First-principles data

[r²SCAN+rVV10] BaAg₂SiTe₄ (I-42m, No. 121): formation energy = -0.61 eV per atom
[r²SCAN+rVV10] NbSbTe (C2/m, No. 12): formation energy = -0.32 eV per atom
[r²SCAN+U+rVV10] Cu(IO3)2 (P21): formation energy = -0.49 eV per atom; vs expt.: Cu(IO3)2 (phase not stated): formation enthalpy = -389.5 kJ/mol (298 K)
[r²SCAN] Th₃Pd₂Si₄ (C2/m, No. 12): formation energy = -0.97 eV per atom